Computed values

formula  symmetry  system  functional  remark  result
amorphous In-Ga-Zn-O (In:Ga:Zn = 2:1:1)  -  Ga atom (neighbours O at 1.81, 1.84 and 1.92 Å; H at 1.57 Å; nearest metal Zn at 3.03 Å; 1.57 Å from the defect) at an O vacancy with one H 2.4 Å away (charge 0; as H on metal; the missing O was bonded to 1 In and 2 Ga; the metals nearest to the vacant site are In at 1.8 Å, In at 2.4 Å, Ga at 2.6 Å, Zn at 3.0 Å and Ga at 3.5 Å)  DFT (r2SCAN)  a learned potential made the glass; this form is never the stable one in HSE06  l = 0 component of the spin population in the atom's PAW augmentation sphere 0.002 electrons; p-orbital spin population in the atom's PAW sphere 0.005 electrons; d spin density integrated over the atom's PAW sphere 0.002 electrons
WS2  -  knocked-on sulfur atom, 2H, bonded to 3 W, 150 atoms at 0 K, r2SCAN+rVV10 lattice, kick [-1 0.24 0.76 0.03], 38° off bond, 0.9 Å impact parameter with the S atom 3.0 Å ahead  r²SCAN molecular dynamics  not checked against measurements; from the kinematics of one head-on collision with a free atom  lowest H ion impact energy that can deliver the threshold recoil for any residual damage 167 eV; lowest He ion impact energy that can deliver the threshold recoil for any residual damage 49.9 eV; lowest B ion impact energy that can deliver the threshold recoil for any residual damage 26.1 eV; lowest F ion impact energy that can deliver the threshold recoil for any residual damage 21.1 eV; lowest Ar ion impact energy that can deliver the threshold recoil for any residual damage 19.9 eV; lowest As ion impact energy that can deliver the threshold recoil for any residual damage 23.5 eV
Ge(100)-2×1 with the dangling bond of every dimer atom saturated by one Br  -  etch step (*Ge)GeBr3 + HBr(g) → *GeH + GeBr4(g) (HBr breaking the last Ge-Ge back bond; once the site has reacted with 2 HBr), 1.28 nm² surface cell  r²SCAN+rVV10  not checked against measurements; includes the strain of a crowded layer  energy of adsorption before reaction (negative = favourable) -0.20 eV
first transition state in the aqueous oxidation of the Ge-Si bond of Ge(OH)2-Si on an edge of a ten-atom cage cut from silicon and capped with H, as on a (100) face, with Si elsewhere (a cluster model of SiGe) by peracetic acid  -  3 further explicit waters, etchant at 1 mol/L, multistep oxidation; at this point: Si-O forms  B3LYP-D4/C-PCM  -  length of the Ge–Si bond to the leaving group 2.398 angstrom; magnitude of the imaginary wavenumber 94 1/cm
gaseous OPh  -  name: phenoxyl radical  binary-encounter-Bethe (BEB) theory on G0W0 levels//ωB97X-D3(BJ)  not checked against measurements  10 eV total electron ionisation (EI) cross-section 0.102 Å²; 12 eV total electron ionisation (EI) cross-section 0.688 Å²; 15 eV total electron ionisation (EI) cross-section 1.98 Å²; 20 eV total electron ionisation (EI) cross-section 4.92 Å²; 30 eV total electron ionisation (EI) cross-section 9.56 Å²; 50 eV total electron ionisation (EI) cross-section 13.6 Å²
N on O's site near the interface of amorphous HfO2 on amorphous InGa3Zn2O8  -  2.3 Å into the amorphous InGa3Zn2O8 from interface 1, at a site bonded to 2 Ga + 1 In  HISS  one site in one model; a metastable level in HSE06; includes a wider rearrangement of the stack; not converged with the cell's size; the same calculation in HSE06 missed its lab check  thermodynamic charge-state transition energy (+2/+1) measured from the valence band top of amorphous InGa3Zn2O8 2.67 eV
Hf0.5Zr0.5O2 on Si(001) with an interfacial SiO2 layer  -  Hf atom (bonded to 5 O at 1.93 to 2.17 Å; 2.2 Å from the defect's centre; 0.8 Å into the amorphous SiO2 from the SiO2/Hf0.5Zr0.5O2 interface nearest the channel's lower face) at an O vacancy (charge 0; 0.8 Å into the amorphous SiO2 from the SiO2/Hf0.5Zr0.5O2 interface nearest the channel's lower face) in a stack  PBEsol ΔSCF on HSE06 geometries  atoms' shifts narrowly missed their lab check; one small model of the interface; atoms move off their sites; a final state kept from drawing electrons into an empty level; the frozen core made Hf's shifts 21% too large in test molecules; includes this model's interface dipole  Hf 4f binding energy shift relative to the average inside the defect-free amorphous Hf0.5Zr0.5O2 0.22 eV; Hf 4f initial-state shift with respect to the average binding energy in the interior of the amorphous Hf0.5Zr0.5O2 without the defect -0.07 eV; total minus initial-state Hf 4f BE shift, both measured from the mean line inside the amorphous Hf0.5Zr0.5O2 with the defect absent 0.29 eV
ZrSiO4  I41/amd  N on O's site next to P on Si's site, charge 0  DFT (r2SCAN)  -  Bader atomic charge at a single O site (distance to defect centre: 3.3 Å) -1.48 e; Bader atomic charge at a single O site (distance to defect centre: 3.4 Å) -1.48 e; Bader atomic charge at a single Zr site (distance to defect centre: 3.6 Å) 2.75 e; avg. Bader charge (2 O sites, 3.7 Å from defect center) -1.49 e; Bader atomic charge at a single Zr site (distance to defect centre: 3.9 Å) 2.75 e; Bader atomic charge at a single Zr site (distance to defect centre: 4.0 Å) 2.75 e
amorphous In-Ga-Zn oxide (In:Ga:Zn = 2:3:1)  -  O atom (bonded to 3 In and 1 Ga at 2.07 to 2.13 Å), defect-free, quenched sample 6  DFT (r2SCAN)  such values missed their lab check; a learned potential made the glass  oxygen-17 quadrupolar coupling C_Q -2.39 MHz; asymmetry parameter η of the electric field gradient tensor 0.81
protonolysis reaction SiH2ClCH3(g) + H2(g) → SiH3Cl(g) + CH4(g)  -  -  ωB97X-D3(BJ)  -  r(Si–H) for the bond formed in the first product 1.48 angstrom; Mayer bond order (MBO) of the newly formed Si–H bond in the first product 0.95; Hirshfeld charge q(Si) in the first product 0.34 e; length of the newly formed H–C bond in the second product 1.10 angstrom; H-C Mayer BO (bond formed, product 2) 1.00
Zr_Ta in a-TaB2  -  arithmetic mean over sites  RPBE on r²SCAN geometries  not checked against measurements; a learned potential made the glass  substitutional energy with respect to bulk zirconium and bulk tantalum -0.50 eV
protonolysis reaction Si(OCH3)4(g) + N2H4(g) → Si(NHNH2)(OCH3)3(g) + CH3OH(g)  -  -  r²SCAN-D4//ωB97X-D3(BJ)  the same calculation in ωB97M-V missed its lab check on activation energies  enthalpy of activation at 298 K (singlet pathway, from separated reactants) 91.8 kJ mol⁻¹